| crystal | theory | remark | result |
|---|---|---|---|
| Ge-Te-Se-S glass (29 at.% Te, 28 at.% Se and 6 at.% S, balance Ge) | r2SCAN with HSE06's shift | a learned potential made the glass; this method failed a lab check: Tauc gap, between like materials | theoretical Tauc gap 0.839 eV |
| non-crystalline Co-Fe-B-C (30 at.% Fe, 28 at.% B and 5 at.% C, balance Co) | r2SCAN | a learned potential made the glass | density 7.538 g/cm³; mean coordination 11.6; mean bond length 2.360 Å; formation energy 0.0319 eV/atom |
| As-Te-Sb-Se glass (26 at.% Te, 24 at.% Sb and 20 at.% Se, balance As) | r2SCAN+rVV10 | a learned potential made the glass | density 5.354 g/cm³; Young's modulus 20.8 GPa; mean coordination 2.65; mean bond length 2.671 Å; formation energy 0.00149 eV/atom |
| titanium tantalum oxide glass (Ta/(Ti+Ta) = 0.42) | r2SCAN with HSE06's shift | a learned potential made the glass | theoretical Tauc gap 4.16 eV; refractive index at 633 nm 2.283 |
| ITZO glass (In:Zn:Sn = 70:18:12) | r2SCAN+rVV10 | a learned potential made the glass | density 6.727 g/cm³; Young's modulus 109 GPa; mean coordination of the cations 5.47; mean bond length 2.127 Å; formation energy -1.75 eV/atom |
| amorphous B64Al14Mg13Si9 oxide | r2SCAN with HSE06's shift | a learned potential made the glass | theoretical Tauc gap 7.10 eV; refractive index at 633 nm 1.519 |
| Hf-Ti-O glass (cation ratio Hf:Ti = 53:47) | r2SCAN+rVV10 | a learned potential made the glass | density 7.041 g/cm³; Young's modulus 142 GPa; mean coordination of the cations 6.14; mean bond length 2.037 Å; formation energy -3.53 eV/atom |
| amorphous B66Si19Al15 oxide | r2SCAN+rVV10 | a learned potential made the glass | density 2.035 g/cm³; Young's modulus 36.6 GPa; mean coordination of the cations 3.37; mean bond length 1.494 Å; formation energy -2.69 eV/atom |
| HfZrBaAlON glass (15.9 at.% Hf, 11.7 at.% Zr, 6.6 at.% Ba, 4.7 at.% Al, 45.9 at.% O and 15.3 at.% N) | r2SCAN+rVV10 | a learned potential made the glass | density 6.953 g/cm³; Young's modulus 117 GPa; mean coordination of the cations 6.00; mean bond length 2.254 Å; formation energy -3.05 eV/atom |
| niobium hafnium aluminum oxide glass (Hf/(Nb+Hf+Al) = 0.45, Al/(Nb+Hf+Al) = 0.08) | r2SCAN+rVV10 | a learned potential made the glass | density 6.585 g/cm³; Young's modulus 116 GPa; mean coordination of the cations 6.03; mean bond length 2.031 Å; formation energy -3.25 eV/atom |
| HZO glass (Hf:Zr = 79:21) | r2SCAN with HSE06's shift | a learned potential made the glass | theoretical Tauc gap 5.30 eV; refractive index at 633 nm 2.108 |
| amorphous Al62Hf24Mg14 oxide | r2SCAN with HSE06's shift | a learned potential made the glass | theoretical Tauc gap 5.88 eV; refractive index at 633 nm 1.785 |